1. TaSiC2 (P-4m2): DFT-PBE (remark: without LO-TO splitting) top optical phonon 708 cm⁻¹